{"compound": "YV₀.₁₂₅Ti₀.₈₇₅O₃", "space_group": "Pnma, No. 62", "system": "disordered solid solution", "method": "r²SCAN+U", "formation energy [eV per atom]": -3.6}
{"compound": "AgCa₂Si₃", "space_group": "Fmmm, No. 69", "system": "(111) face, 2 Si termination above 2 Ca", "method": "DFT (r2SCAN)", "shift of the outer Si atoms toward the vacuum, relative to the slab midplane [Å]": -0.21}